Relaxed structures from a DFT study of O on Si's site at the Frank partial of interstitial type in Si (Fd-3m)

They can include metastable forms and reference structures, such as a clean host or a free molecule. Learned potentials proposed many of the starting structures, and made any amorphous part.

The defect in the dipole's cell (OSi623), relaxed in r2SCAN:
624
Lattice="20.0514 -20.3168 -0.0005 20.2121 20.3168 -0.0013 0 0 15.3992" pbc="T T T"
Si 25.361 -12.389 0.021
Si 18.651 -9.758 0.024
Si 14.117 -9.177 0.016
Si 20.899 -9.008 0.04
Si 14.133 -6.782 0.049
Si 30.081 3.927 0.024
Si 30.059 6.403 0.024
Si 25.572 6.77 0.039
Si 18.794 9.026 0.035
Si 25.583 9.164 0.004
Si 21.045 9.771 0.016
Si 14.325 12.422 0.018
Si 25.375 -10.045 0.053
Si 27.658 -9.512 0.093
Si 27.654 -7.129 0.101
Si 20.922 -6.658 0.075
Si 29.915 -6.543 0.104
Si 23.2 -5.968 0.088
Si 16.367 -5.902 0.069
Si 29.938 -4.147 0.127
Si 23.244 -3.594 0.121
Si 16.38 -3.52 0.115
Si 25.524 -2.878 0.134
Si 11.797 -2.817 0.123
Si 18.659 -2.738 0.12
Si 21.04 2.749 0.117
Si 27.916 2.764 0.092
Si 23.322 3.524 0.106
Si 16.451 3.608 0.132
Si 23.333 5.905 0.06
Si 16.493 5.985 0.093
Si 9.778 6.566 0.127
Si 18.773 6.673 0.072
Si 12.041 7.15 0.111
Si 12.036 9.534 0.091
Si 14.317 10.074 0.054
Si 25.488 -0.461 0.219
Si 18.71 -0.365 0.182
Si 20.987 0.377 0.174
Si 14.165 2.897 0.162
Si 9.759 4.167 0.175
Si 27.759 0.285 0.279
Si 14.173 0.474 0.275
Si 11.912 -0.297 0.426
Si 8.296 -1.345 1.479
Si 6.008 -1.141 1.607
Si 33.603 -1.034 1.654
Si 5.949 1.121 1.666
Si 37.801 1.99 1.746
Si 22.08 18.348 1.74
Si 19.736 -19.142 1.758
Si 6.385 -4.78 1.845
Si 8.501 -3.642 1.844
Si 35.749 -1.867 1.765
Si 33.566 1.24 1.78
Si 3.839 1.955 1.75
Si 22.125 16.006 1.84
Si 19.934 19.164 1.76
Si 24.122 -16.062 1.878
Si 17.571 -15.986 1.856
Si 19.766 -15.197 1.868
Si 26.445 -13.25 1.944
Si 13.09 -13.22 1.9
Si 19.764 -12.864 1.907
Si 15.274 -12.238 1.909
Si 22 -12.133 1.924
Si 15.276 -9.879 1.938
Si 10.81 -9.59 1.901
Si 10.856 -7.208 1.895
Si 33.304 -4.691 1.894
Si 35.591 -4.187 1.873
Si 6.365 4.74 1.902
Si 33.364 4.764 1.882
Si 28.86 7.164 1.889
Si 22.194 9.028 1.943
Si 28.899 9.554 1.893
Si 24.425 9.879 1.924
Si 17.698 12.166 1.916
Si 24.43 12.237 1.888
Si 19.934 12.887 1.896
Si 26.615 13.208 1.87
Si 13.24 13.292 1.943
Si 19.928 15.219 1.855
Si 28.741 -10.432 2.021
Si 22.024 -9.795 1.961
Si 24.301 -9.16 1.979
Si 17.504 -9.019 1.953
Si 30.993 -7.478 2.016
Si 24.331 -6.789 2.007
Si 17.519 -6.656 1.99
Si 26.617 -6.151 2.024
Si 12.976 -6.038 1.976
Si 19.781 -5.88 2.003
Si 26.679 -3.722 2.045
Si 12.965 -3.599 2.037
Si 19.813 -3.516 2.04
Si 22.102 -2.786 2.049
Si 15.225 -2.737 2.047
Si 24.483 2.738 2.034
Si 31.351 3.442 1.966
Si 19.886 3.53 2.038
Si 26.754 3.578 2.009
Si 19.916 5.895 1.999
Si 26.731 6.017 1.961
Si 13.107 6.213 2.04
Si 22.181 6.666 1.98
Si 15.386 6.835 2.014
Si 8.696 7.503 2.037
Si 15.405 9.2 1.978
Si 17.68 9.828 1.956
Si 10.954 10.457 2.017
Si 28.976 -3.033 2.06
Si 22.132 -0.41 2.106
Si 24.4 0.344 2.141
Si 17.57 0.423 2.115
Si 17.596 2.801 2.059
Si 10.792 3.158 2.135
Si 13.07 3.804 2.078
Si 29.027 -0.507 2.185
Si 15.303 -0.34 2.172
O 31.87 1.693 2.171
Si 10.873 0.718 2.426
Si 31.005 0.42 3.237
Si 8.822 -0.073 3.341
Si 5.03 -1.934 3.554
Si 32.468 -1.466 3.622
Si 7.148 1.592 3.587
Si 34.737 1.969 3.63
Si 20.75 -18.34 3.693
Si 2.874 -1.161 3.657
Si 36.833 -1.132 3.674
Si 2.836 1.153 3.673
Si 36.869 1.175 3.686
Si 18.918 18.355 3.683
Si 20.839 -15.997 3.789
Si 23.055 -15.26 3.806
Si 16.507 -15.207 3.798
Si 16.451 -12.89 3.83
Si 23.086 -12.945 3.846
Si 18.661 -12.087 3.839
Si 11.958 -10.239 3.828
Si 9.706 -6.552 3.808
Si 5.18 -4.225 3.76
Si 9.725 -4.159 3.792
Si 32.222 -3.792 3.805
Si 7.446 3.879 3.823
Si 30.02 4.095 3.816
Si 34.561 4.254 3.806
Si 30.017 6.509 3.792
Si 32.13 7.712 3.817
Si 25.584 9.164 3.849
Si 27.748 10.223 3.816
Si 21.047 12.112 3.824
Si 27.788 12.592 3.798
Si 23.262 12.914 3.809
Si 16.605 12.982 3.832
Si 23.223 15.237 3.769
Si 16.628 15.301 3.788
Si 18.853 16.014 3.777
Si 25.364 -12.385 3.869
Si 25.38 -10.039 3.902
Si 18.66 -9.748 3.874
Si 27.662 -9.503 3.939
Si 14.119 -9.168 3.863
Si 20.908 -8.999 3.889
Si 27.658 -7.116 3.946
Si 14.134 -6.775 3.897
Si 20.932 -6.649 3.922
Si 29.917 -6.523 3.947
Si 23.212 -5.958 3.936
Si 16.368 -5.898 3.918
Si 23.324 3.526 3.95
Si 23.333 5.906 3.907
Si 16.493 5.985 3.942
Si 18.773 6.673 3.921
Si 25.572 6.77 3.882
Si 18.795 9.026 3.883
Si 12.035 9.535 3.939
Si 21.045 9.771 3.864
Si 14.318 10.071 3.9
Si 14.328 12.417 3.86
Si 29.922 -4.115 3.969
Si 23.259 -3.583 3.966
Si 16.381 -3.518 3.965
Si 25.551 -2.874 3.981
Si 11.796 -2.817 3.971
Si 18.66 -2.736 3.969
Si 18.712 -0.364 4.031
Si 20.989 0.377 4.022
Si 21.041 2.75 3.965
Si 27.917 2.807 3.955
Si 14.164 2.897 4.012
Si 16.451 3.608 3.981
Si 9.758 4.167 4.025
Si 9.777 6.566 3.976
Si 12.041 7.151 3.961
Si 25.586 -0.462 4.065
Si 27.881 0.299 4.139
Si 14.171 0.474 4.125
Si 11.91 -0.296 4.276
Si 8.294 -1.345 5.329
Si 31.472 1.444 5.36
Si 6.006 -1.143 5.458
Si 33.744 -1.079 5.528
Si 5.945 1.119 5.516
Si 33.744 1.181 5.521
Si 19.762 -19.146 5.627
Si 35.845 -1.931 5.603
Si 3.835 1.954 5.602
Si 37.837 1.992 5.63
Si 22.078 18.346 5.591
Si 19.93 19.159 5.61
Si 24.121 -16.063 5.728
Si 17.585 -15.985 5.718
Si 19.776 -15.196 5.724
Si 13.098 -13.186 5.742
Si 10.855 -7.203 5.744
Si 6.386 -4.781 5.694
Si 33.32 -4.69 5.725
Si 35.62 -4.23 5.72
Si 8.501 -3.642 5.694
Si 33.337 4.814 5.725
Si 28.859 7.174 5.733
Si 28.898 9.562 5.738
Si 24.431 12.236 5.737
Si 19.936 12.885 5.747
Si 26.616 13.207 5.719
Si 19.932 15.217 5.707
Si 22.128 16.004 5.69
Si 26.445 -13.249 5.794
Si 19.767 -12.865 5.761
Si 15.28 -12.217 5.756
Si 21.999 -12.138 5.775
Si 15.281 -9.863 5.786
Si 22.018 -9.802 5.811
Si 10.81 -9.584 5.751
Si 24.292 -9.174 5.83
Si 17.51 -9.01 5.802
Si 17.524 -6.649 5.838
Si 12.975 -6.036 5.825
Si 31.219 3.709 5.76
Si 6.365 4.74 5.752
Si 19.917 5.895 5.848
Si 26.727 6.034 5.813
Si 22.181 6.666 5.829
Si 22.195 9.028 5.792
Si 15.406 9.2 5.826
Si 17.681 9.83 5.803
Si 24.426 9.878 5.772
Si 17.698 12.168 5.761
Si 13.244 13.291 5.776
Si 28.741 -10.429 5.868
Si 30.996 -7.469 5.861
Si 24.312 -6.81 5.858
Si 26.592 -6.19 5.878
Si 19.787 -5.875 5.851
Si 26.629 -3.782 5.904
Si 12.964 -3.598 5.886
Si 19.82 -3.511 5.887
Si 28.906 -3.135 5.942
Si 22.111 -2.782 5.895
Si 15.225 -2.736 5.896
Si 22.154 -0.406 5.941
Si 24.482 2.746 5.88
Si 17.596 2.801 5.908
Si 19.886 3.531 5.886
Si 26.743 3.601 5.866
Si 13.07 3.803 5.927
Si 13.107 6.212 5.888
Si 15.387 6.835 5.863
Si 8.697 7.505 5.885
Si 10.954 10.463 5.864
Si 15.302 -0.34 6.021
Si 24.436 0.35 5.97
Si 17.568 0.424 5.962
Si 10.791 3.157 5.985
Si 28.843 -0.695 6.189
Si 10.868 0.717 6.277
Si 30.875 0.087 7.139
Si 8.816 -0.074 7.193
Si 5.031 -1.939 7.406
Si 32.541 -1.57 7.44
Si 7.14 1.591 7.441
Si 2.875 -1.165 7.508
Si 36.84 -1.136 7.533
Si 2.846 1.149 7.534
Si 36.829 1.177 7.54
Si 34.687 1.963 7.472
Si 18.924 18.357 7.544
Si 20.762 -18.344 7.562
Si 20.843 -16.001 7.644
Si 16.484 -15.215 7.643
Si 5.185 -4.231 7.613
Si 9.724 -4.158 7.643
Si 34.53 4.251 7.641
Si 27.788 12.593 7.648
Si 23.225 15.235 7.621
Si 16.639 15.281 7.647
Si 18.857 16.014 7.628
Si 23.057 -15.263 7.659
Si 16.443 -12.895 7.677
Si 23.085 -12.948 7.698
Si 25.363 -12.39 7.72
Si 18.654 -12.092 7.688
Si 11.957 -10.231 7.68
Si 18.655 -9.752 7.724
Si 14.118 -9.162 7.713
Si 20.903 -9.005 7.739
Si 14.134 -6.771 7.747
Si 9.706 -6.55 7.659
Si 32.245 -3.858 7.657
Si 7.445 3.877 7.673
Si 29.962 4.181 7.68
Si 29.99 6.562 7.674
Si 25.569 6.778 7.736
Si 32.126 7.724 7.666
Si 18.796 9.027 7.732
Si 25.582 9.169 7.702
Si 21.048 9.77 7.715
Si 14.318 10.071 7.746
Si 27.749 10.224 7.668
Si 21.049 12.111 7.676
Si 14.328 12.419 7.704
Si 23.265 12.913 7.661
Si 16.61 12.968 7.687
Si 25.375 -10.046 7.752
Si 27.659 -9.514 7.791
Si 27.653 -7.131 7.8
Si 20.925 -6.654 7.773
Si 29.916 -6.546 7.805
Si 23.203 -5.966 7.787
Si 16.369 -5.897 7.767
Si 29.932 -4.149 7.837
Si 23.246 -3.59 7.82
Si 16.382 -3.516 7.813
Si 25.532 -2.884 7.839
Si 11.796 -2.817 7.822
Si 18.662 -2.735 7.816
Si 21.041 2.752 7.813
Si 27.9 2.822 7.805
Si 23.322 3.527 7.8
Si 16.452 3.608 7.83
Si 23.333 5.908 7.757
Si 16.495 5.986 7.791
Si 9.776 6.564 7.825
Si 18.775 6.675 7.77
Si 12.04 7.149 7.808
Si 12.035 9.534 7.785
Si 25.532 -0.462 7.938
Si 18.717 -0.363 7.873
Si 20.997 0.379 7.86
Si 14.165 2.897 7.861
Si 9.757 4.165 7.874
Si 14.17 0.474 7.973
Si 11.91 -0.297 8.124
Si 27.797 0.303 8.054
Si 31.384 1.353 9.145
Si 8.291 -1.348 9.182
Si 6.003 -1.144 9.311
Si 33.666 1.155 9.34
Si 33.725 -1.106 9.382
Si 5.941 1.119 9.376
Si 22.081 18.347 9.445
Si 19.74 -19.147 9.483
Si 8.501 -3.646 9.547
Si 35.834 -1.938 9.454
Si 3.829 1.95 9.467
Si 37.807 1.984 9.484
Si 22.129 16.004 9.54
Si 19.934 19.159 9.468
Si 24.121 -16.067 9.581
Si 17.57 -15.991 9.56
Si 19.764 -15.202 9.571
Si 26.443 -13.254 9.644
Si 13.086 -13.204 9.586
Si 19.759 -12.871 9.609
Si 15.268 -12.228 9.603
Si 21.993 -12.144 9.625
Si 15.275 -9.872 9.635
Si 10.809 -9.58 9.604
Si 10.855 -7.201 9.596
Si 6.388 -4.789 9.55
Si 33.324 -4.722 9.588
Si 35.62 -4.239 9.57
Si 31.199 3.64 9.561
Si 6.365 4.737 9.602
Si 33.309 4.789 9.564
Si 28.84 7.204 9.609
Si 22.197 9.029 9.644
Si 28.89 9.579 9.604
Si 24.429 9.879 9.628
Si 17.701 12.161 9.616
Si 24.432 12.236 9.592
Si 19.937 12.885 9.597
Si 26.623 13.196 9.579
Si 13.247 13.269 9.633
Si 19.934 15.217 9.558
Si 28.739 -10.438 9.72
Si 22.012 -9.808 9.661
Si 24.286 -9.182 9.68
Si 17.503 -9.016 9.652
Si 30.996 -7.491 9.715
Si 24.305 -6.819 9.709
Si 17.518 -6.655 9.688
Si 26.584 -6.202 9.728
Si 12.976 -6.034 9.676
Si 19.779 -5.88 9.701
Si 12.966 -3.597 9.737
Si 19.81 -3.517 9.737
Si 22.097 -2.787 9.747
Si 15.226 -2.736 9.746
Si 24.469 2.744 9.734
Si 19.886 3.533 9.736
Si 26.731 3.599 9.723
Si 19.918 5.898 9.699
Si 26.721 6.036 9.667
Si 13.107 6.213 9.738
Si 22.184 6.667 9.682
Si 15.387 6.835 9.712
Si 8.694 7.499 9.736
Si 15.406 9.2 9.674
Si 17.682 9.825 9.655
Si 10.954 10.448 9.714
Si 26.618 -3.797 9.755
Si 28.895 -3.155 9.794
Si 22.121 -0.41 9.796
Si 24.387 0.347 9.835
Si 17.57 0.425 9.806
Si 17.596 2.802 9.757
Si 10.792 3.157 9.834
Si 13.07 3.804 9.777
Si 15.303 -0.339 9.868
Si 28.814 -0.718 10.054
Si 10.874 0.716 10.126
Si 8.825 -0.075 11.04
Si 30.843 0.082 11.002
Si 5.025 -1.935 11.259
Si 32.513 -1.576 11.294
Si 7.154 1.591 11.286
Si 34.605 1.937 11.31
Si 20.724 -18.347 11.427
Si 2.868 -1.163 11.366
Si 36.827 -1.137 11.383
Si 2.817 1.151 11.394
Si 36.766 1.175 11.386
Si 18.914 18.359 11.396
Si 20.834 -16.005 11.492
Si 23.05 -15.267 11.507
Si 16.468 -15.227 11.486
Si 23.079 -12.953 11.547
Si 16.432 -12.906 11.524
Si 18.645 -12.1 11.537
Si 11.956 -10.238 11.53
Si 9.708 -6.556 11.515
Si 5.179 -4.226 11.463
Si 9.727 -4.162 11.496
Si 32.237 -3.866 11.507
Si 7.447 3.878 11.523
Si 29.972 4.139 11.508
Si 34.512 4.231 11.477
Si 29.999 6.529 11.517
Si 32.122 7.715 11.511
Si 27.758 10.207 11.548
Si 21.046 12.113 11.528
Si 27.793 12.581 11.515
Si 23.261 12.915 11.512
Si 16.61 12.967 11.538
Si 23.221 15.237 11.474
Si 16.64 15.281 11.497
Si 18.855 16.016 11.477
Si 25.358 -12.395 11.57
Si 25.37 -10.052 11.602
Si 18.649 -9.759 11.573
Si 27.654 -9.521 11.641
Si 14.116 -9.167 11.563
Si 20.896 -9.011 11.589
Si 14.133 -6.775 11.598
Si 20.918 -6.661 11.622
Si 23.195 -5.975 11.637
Si 16.367 -5.899 11.618
Si 23.334 5.908 11.612
Si 16.494 5.987 11.642
Si 18.774 6.675 11.622
Si 25.574 6.774 11.596
Si 18.794 9.028 11.586
Si 25.586 9.165 11.558
Si 12.036 9.531 11.639
Si 21.045 9.771 11.566
Si 14.319 10.064 11.599
Si 14.331 12.408 11.561
Si 27.647 -7.141 11.65
Si 29.912 -6.563 11.651
Si 29.925 -4.174 11.682
Si 23.234 -3.599 11.669
Si 16.38 -3.519 11.664
Si 25.518 -2.898 11.688
Si 11.797 -2.818 11.673
Si 18.658 -2.737 11.668
Si 18.703 -0.364 11.724
Si 20.975 0.379 11.713
Si 21.037 2.751 11.665
Si 27.895 2.802 11.651
Si 14.165 2.897 11.711
Si 23.319 3.528 11.656
Si 16.452 3.609 11.681
Si 9.759 4.166 11.725
Si 9.777 6.564 11.676
Si 12.041 7.148 11.66
Si 25.497 -0.476 11.784
Si 14.175 0.474 11.823
Si 27.749 0.277 11.895
Si 11.914 -0.297 11.975
Si 8.299 -1.346 13.029
Si 31.275 1.258 13.063
Si 6.011 -1.142 13.157
Si 33.698 -1.11 13.24
Si 5.953 1.12 13.216
Si 33.572 1.146 13.194
Si 19.679 -19.145 13.347
Si 35.813 -1.931 13.304
Si 3.844 1.953 13.303
Si 22.065 18.351 13.3
Si 19.912 19.162 13.325
Si 24.121 -16.063 13.429
Si 17.559 -15.997 13.404
Si 19.756 -15.208 13.418
Si 13.08 -13.216 13.43
Si 6.385 -4.78 13.397
Si 33.326 -4.72 13.433
Si 35.618 -4.233 13.415
Si 8.502 -3.643 13.395
Si 37.724 1.977 13.351
Si 31.207 3.572 13.388
Si 33.295 4.776 13.4
Si 24.43 12.237 13.441
Si 19.933 12.889 13.45
Si 26.615 13.209 13.425
Si 19.924 15.222 13.412
Si 22.121 16.008 13.393
Si 26.444 -13.251 13.494
Si 19.752 -12.877 13.458
Si 15.262 -12.235 13.451
Si 21.986 -12.15 13.474
Si 15.273 -9.878 13.485
Si 22.005 -9.816 13.511
Si 10.812 -9.599 13.461
Si 24.278 -9.192 13.529
Si 17.501 -9.019 13.502
Si 10.857 -7.214 13.45
Si 17.517 -6.657 13.539
Si 12.976 -6.041 13.528
Si 6.365 4.739 13.452
Si 19.916 5.895 13.55
Si 26.735 6.02 13.522
Si 22.18 6.666 13.532
Si 28.89 7.116 13.496
Si 22.194 9.028 13.494
Si 15.405 9.202 13.53
Si 28.912 9.521 13.476
Si 17.68 9.831 13.509
Si 24.425 9.879 13.477
Si 17.695 12.17 13.473
Si 13.246 13.271 13.483
Si 28.74 -10.435 13.571
Si 30.996 -7.485 13.568
Si 24.293 -6.832 13.559
Si 26.567 -6.219 13.578
Si 19.779 -5.882 13.552
Si 26.594 -3.824 13.604
Si 12.965 -3.601 13.588
Si 19.811 -3.518 13.589
Si 28.861 -3.195 13.623
Si 22.097 -2.787 13.599
Si 15.225 -2.738 13.597
Si 22.108 -0.409 13.642
Si 24.475 2.74 13.585
Si 17.595 2.801 13.609
Si 19.885 3.53 13.588
Si 26.745 3.59 13.574
Si 13.071 3.804 13.627
Si 13.107 6.213 13.589
Si 15.387 6.836 13.565
Si 8.695 7.501 13.586
Si 10.954 10.452 13.566
Si 15.303 -0.34 13.721
Si 24.367 0.346 13.679
Si 17.57 0.423 13.663
Si 10.793 3.158 13.685
Si 28.783 -0.785 13.827
Si 10.875 0.718 13.976
Si 8.825 -0.074 14.89
Si 30.671 0.016 14.943
Si 5.032 -1.934 15.103
Si 32.432 -1.554 15.114
Si 7.152 1.592 15.136
Si 20.754 -18.342 15.243
Si 2.877 -1.162 15.207
Si 36.791 -1.126 15.239
Si 2.84 1.152 15.223
Si 34.469 1.962 15.181
Si 20.836 -16 15.338
Si 16.478 -15.224 15.332
Si 5.18 -4.224 15.311
Si 9.726 -4.159 15.343
Si 32.249 -3.853 15.346
Si 36.666 1.183 15.274
Si 34.516 4.254 15.313
Si 23.222 15.238 15.32
Si 18.842 16.024 15.332
Si 18.888 18.369 15.255
Si 23.052 -15.262 15.356
Si 16.432 -12.904 15.373
Si 23.082 -12.948 15.396
Si 18.646 -12.098 15.387
Si 11.961 -10.261 15.385
Si 9.706 -6.552 15.36
Si 7.447 3.879 15.373
Si 32.133 7.681 15.372
Si 27.748 10.223 15.375
Si 21.047 12.112 15.376
Si 27.788 12.592 15.351
Si 23.261 12.915 15.36
Si 16.603 12.983 15.396
Si 16.621 15.303 15.358
